Computed values

Calculations on YScAlN3 (No. 13) (at 10 GPa) with PET-MAD-S 1.6+D3(BJ) (machine-learned potential) yield an average volume per atom of 10.8 Å3/atom.